1. hexagonal KAu5 (10-10) in P6/mmm: PBE surface energy γ 0.62 J m-2
2. hexagonal BaPt2 (0001) in P6/mmm, different surface termination: PBE surface energy γ 1.29 J m-2
3. double perovskite Ba2YSbO6 (210): r2SCAN surface energy γ 1.37 J m-2
4. hexagonal MgO (10-10) in P63/mmc: r2SCAN surface energy γ 1.69 J m-2 [measured: MgO (Fm-3m): mean surface energy = 1 J/m² (298 K, in vacuum)]
5. tetragonal BaRh2Si2 (001) in I4/mmm, different surface termination: r2SCAN surface energy γ 1.01 J m-2
6. cubic LaPd2In (110) in Fm-3m: PBE surface energy γ 0.61 J m-2
7. hexagonal KIr3B2 (11-20) in P6/mmm: r2SCAN surface energy γ 1.70 J m-2
8. orthorhombic RhPdAs (001) in Pnma: r²SCAN+rVV10 surface energy γ 1.63 J m-2
9. CaNiH3 in Pm-3m, (110) surface, another cut, no spin: r²SCAN+rVV10 surface energy γ 1.27 J m-2
10. tetragonal RaYbSbH (001) in P4/nmm: r²SCAN+rVV10 surface energy γ 0.31 J m-2
11. L12 TiNi3 (221) in Pm-3m, ISPIN = 1: PBE surface energy γ 2.33 J m-2
12. cubic Sr3Pb (100) in Pm-3m: PBE surface energy γ 0.49 J m-2
13. rhombohedral Ba2Pt (0001) in R-3m: r²SCAN+rVV10 surface energy γ 0.27 J m-2
14. ZrIr5Al2 in P4/mmm, (100) surface: r2SCAN surface energy γ 2.77 J m-2
15. tetragonal Sr2ZnSi2O7 (201) in P-421m: r2SCAN surface energy γ 1.19 J m-2
16. tetragonal Rb2PdBr4 (301) in I4/mmm: r²SCAN+rVV10 surface energy γ 0.22 J m-2